formula, symmetry, system, method, E_vac − E_VBM [eV]
K2HgCl4(001) slab, "C2/m, #12", slab thickness = 20.6 Å, DFT-LDA, 5.87